{"compound": "AuOF", "space_group": "C2/c", "method": "r2SCAN+D4", "mass per unit volume [g cm⁻³]": 8.87, "decomposition energy ΔEd (compound minus competing phases) [meV/atom]": 19}
{"compound": "ScOF", "space_group": "Fddd, #70", "method": "r2SCAN meta-GGA", "enthalpy of formation [eV per atom]": -4.04}
{"compound": "TiN: the TiN(001) surface with 1 N, 1 Si and 1 Ti added, structure b785c9", "method": "PBEsol", "energy relative to the initial configuration [eV]": -0.24}
{"compound": "RbBaF3", "space_group": "P4/nmm, #129", "method": "r2SCAN meta-GGA", "enthalpy of formation [eV per atom]": -3.59}
{"compound": "Ca2Al6O11", "space_group": "P42/mnm, #136", "method": "r2SCAN meta-GGA", "enthalpy of formation [eV per atom]": -3.29}
{"compound": "SnGeO4", "space_group": "P2/c, #13", "method": "r2SCAN meta-GGA", "enthalpy of formation [eV per atom]": -1.81}
{"compound": "(0 1 1) Ba2Pd2In surface", "space_group": "Fdd2, #43", "method": "r2SCAN meta-GGA", "γ_surf [J/m^2]": 0.63}
{"compound": "SiC: 4H-SiC with 1 O added, and 2 C and 1 Si removed, in charge state +2, structure e5e927", "method": "PBEsol", "energy relative to the initial configuration [eV]": -2.62}
{"compound": "TbZrSb", "space_group": "I4/mmm, #139", "method": "r2SCAN+rVV10", "remark": "4f moments left out; the magnetic order is undecided", "magnetic moment per atom [Bohr magnetons per atom]": 0.00}
{"compound": "(11-20) Mo5N6 surface", "space_group": "P63/mcm, #193", "method": "r2SCAN meta-GGA", "γ_surf [J/m^2]": 2.66}
{"compound": "(1 1 0) TiAu2 surface", "space_group": "I4/mmm, #139", "method": "DFT (PBE)", "work function Φ [eV]": 4.69}
{"compound": "ThRe2Si2C", "space_group": "P4/mmm, #123", "method": "r2SCAN meta-GGA", "atomic volume [Å³/atom]": 15.4}
{"compound": "GaAs co-doped with 10^16.5 cm⁻³ Mg and 10^15 cm⁻³ O and grown at 800 °C with an anion share of 0.25", "method": "r2SCAN", "log₁₀(p/cm⁻³)": 16.54, "log10 of the number of compensating elementary charges per cm³": 13.49, "thermodynamic supersaturation [eV]": 0.840}
{"compound": "Pd(100)|MgO|NiO|MgO at −0.6% strain", "method": "PBE+U", "work function [eV]": 3.49, "ordering energy ΔE [meV]": 108, "thickness-integrated film stress [N/m]": -26.0, "separation work [J/m^2]": 0.688}
{"compound": "BN: monolayer hexagonal BN with 1 C, 1 O and 1 H added, and 1 B and 2 N removed, structure 914904", "method": "r2SCAN meta-GGA", "energy relative to the initial configuration [eV]": -1.99}
{"compound": "YAuTe", "space_group": "F-43m, #216", "method": "r2SCAN+rVV10", "magnetic moment per atom [Bohr magnetons per atom]": 0.00}